Computed values

According to PBEsol, tetragonal IrRh₂Zn (No. 119) has a density of states within about 0.2 eV of the Fermi level of 0.674 states/eV per atom, a mean Fermi velocity of 3.673 10⁵ m/s, a shear modulus (Hill average) of 115.5 GPa, a Young's modulus (Hill average) of 302.8 GPa, an elastic constant C11 of 374.8 GPa and an elastic constant C12 of 216.6 GPa.
At the LDA level, a cobalt substitutional on rhodium in rhombohedral YRhAl₄Ge₂ (No. 166) (1 in 4) shows a substitution energy of 0.94 eV.
At the r²SCAN level, tetragonal BaPd₂GeAs (No. 139) shows a lattice constant a of 4.448 Å, a lattice constant c of 21.29 Å, a density of 7.846 g/cm³, a mean distance to the nearest neighbour of 2.744 Å and a shortest distance between two atoms of 2.549 Å.
According to PBEsol, the (112̄0) surface plane of trigonal LiGeBiTe₃ (No. 156) (4.3 Å film) has a calculated smallest direct gap of 1.339 eV.
At the r²SCAN level, the (110) surface plane of tetragonal Nb₅In (No. 123) (4.8 Å film) shows a work function of 4.48 eV.
According to LDA, the (101̄0) surface plane of hexagonal IrGa₂ (No. 189) (6.1 Å film) (remark: doubtful: it includes the strain energy of another functional's geometry) has a surface energy of 1.73 J/m2.
At the mBEEF level, the (010) surface of La3In2 (Immm) (7.4 Å film) shows a work function of 3.97 eV.
At the PBEsol level, the (100) surface plane of orthorhombic LaCo₂AsN (No. 63) (5.6 Å film) shows a magnetic moment of 0.04 μB/atom.
At the r²SCAN level, a (001)-cut slab of Pd₄Au₅ (about 12 Å thick ({100} on the underlying cubic axes), with Ag for the outermost Au) shows a work function of 4.81 eV.
At the HSE06 level, the (112̄0) surface plane of trigonal SrCaAg₂As₂ (No. 164) (11.1 Å film) (remark: doubtful: it includes the strain energy of another functional's geometry) shows a surface energy of 0.77 J/m2.
At the r2SCAN+D3(BJ) level, TaNbMo2Se8 (Cm) shows a mean distance from Ta to its 6 nearest neighbours of 2.572 Å and a mean distance from Nb to its 6 nearest neighbours of 2.577 Å.
At the PBEsol level, a neutral interstitial lithium atom in tetragonal InAl₂BN₄ (No. 111) (64-atom cell) shows a calculated widest gap near the Fermi level of 2.059 eV and a calculated gap between filled and empty levels of 0.000 eV.
At the HSE06 level, the (010) surface plane of orthorhombic Ti₂NbVO₈ (No. 44) (9.8 Å film) (remark: doubtful: it includes the strain energy of another functional's geometry) shows a surface energy of 0.68 J/m2.
According to HSE06, the (001) surface plane of tetragonal Co₈Cu (No. 139) (3.5 Å film) (remark: doubtful: the cells may be in different spin or electronic states, so their differences needn't come from the stated change) has a density of states within about 0.2 eV of the Fermi level of 0.133 states/eV per atom, a spin polarisation near the Fermi level of 71.96 % and a largest spin moment on one atom of 2.230 μB.
At the SOGGA11 level, a neutral phosphorus antisite on the magnesium site in cubic MgAgP (No. 216) (24-atom cell) shows a calculated gap between filled and empty levels of 0.000 eV.
According to vdW-DF-cx, a lithium substitutional on silver (site 1 of 3) in trigonal Ag₂Cu (No. 164) (1 in 24) has a density of states within about 0.4 eV of the Fermi level of 0.276 states/eV per atom.